compound & symmetry & case & method & remark & min. optical phonon freq. at Γ (imag. as negative) [1/cm] \\
\hline
Co3Ag2Ru3 & P3m1 & - & DFT (PBEsol) & not the ground state & 41.37 \\
La2AuCuGe2 & P-6m2 & - & DFT (PBEsol) & - & -60.36 \\
alpha′-Ag$_3$In & - & +0.5% uniaxial strain along [111] & PET-OMAD-S (machine-learned potential) & - & 88.91 \\
VGeAs & I4mm, #107 & on the lattice of NbGeAs & optB88-vdW & - & 93.57 \\